Calculations on InCs3I4 (R3m) with r2SCAN+rVV10 yield a net moment of 0.00 μB per atom. Calculations on SiB3CP3 (P3m1) with r²SCAN yield a net moment of 0.00 μB per atom. With r²SCAN, we obtain for Al2O2Te (Cmmm) a net moment of 0.00 μB per atom. With r²SCAN, we obtain for PrFe2P2 (I4/mmm) (remark: 4f moments left out) a net moment of 0.00 μB per atom. With r²SCAN, we obtain for Cs4CdZnO4 (I222) a net moment of 0.00 μB per atom. Calculations on ZnRbCsO2 (Ima2) with r²SCAN yield a net moment of 0.00 μB per atom. Calculations on BiTlCl6 (C2/m) with optB86b-vdW yield a net moment of 0.00 μB per atom. With r2SCAN+U, we obtain for copper(II) metavanadate (P-1) (remark: the magnetic order is undecided) a net moment of 0.00 μB per atom. With r²SCAN, we obtain for NbTaCsSe4 (Pmm2) a net moment of 0.00 μB per atom. With r²SCAN, we obtain for orthorhombic sodium tantalum oxide (Pnma) a net moment of 0.00 μB per atom. Calculations on Bi2YO4Cl (P4/mmm) with r2SCAN+rVV10 yield a net moment of 0.00 μB per atom. With r2SCAN+rVV10, we obtain for GaY2NaSe4 (C2/m) a net moment of 0.00 μB per atom. With r²SCAN, we obtain for YSc(PO4)2 (I-4m2) a net moment of 0.00 μB per atom. Calculations on Sc2PoO2 (I4/mmm) with r2SCAN+rVV10 yield a net moment of 0.00 μB per atom. Calculations on Rh3Lu5 (P6_3/mcm) with PBE yield a net moment of 0.00 μB per atom. Calculations on AuLa2 (Pnma) with r²SCAN yield a net moment of 0.00 μB per atom. Calculations on RhLiSe2 (R-3m) with r²SCAN yield a net moment of 0.00 μB per atom. With r2SCAN+rVV10, we obtain for cobalt arsenic sulfide (Pmn2_1) a net moment of 0.00 μB per atom. Calculations on hexagonal InNi2 with r²SCAN yield a net moment of 0.00 μB per atom. Calculations on GaZn2LiO4 (Pmn2_1) with r²SCAN yield a net moment of 0.00 μB per atom. Calculations on Bi2ZnTiO6 (I4mm) with rev-vdW-DF2 yield a net moment of 0.00 μB per atom. Calculations on zinc-blende CdTe (F-43m) with PBE yield a net moment of 0.00 μB per atom. Calculations on 3R-CuLaO2 with r2SCAN+rVV10 yield a net moment of 0.00 μB per atom. Calculations on LiBe4AlN4 (P21/m) with r²SCAN yield a net moment of 0.00 μB per atom. Calculations on AcPtSn (Pnma) with r2SCAN+rVV10 yield a net moment of 0.00 μB per atom. Calculations on AlBe4Ni (F-43m) with r²SCAN yield a net moment of 0.00 μB per atom. Calculations on TaSe2Br2 (P-1) with r2SCAN+rVV10 yield a net moment of 0.00 μB per atom. With r2SCAN+rVV10, we obtain for UGa2O6 (Cm) a net moment of 0.00 μB per atom. Calculations on YGaCl (P-3m1) with vdW-DF3-opt2 yield a net moment of 0.00 μB per atom. Calculations on Y6Pd7 (R-3) with r²SCAN yield a net moment of 0.00 μB per atom. With r2SCAN+rVV10, we obtain for ScLiCs2Br6 (P-6m2) a net moment of 0.00 μB per atom. Calculations on Ga4Ir3LiCs2 (I4/mmm) with PBE yield a net moment of 0.00 μB per atom.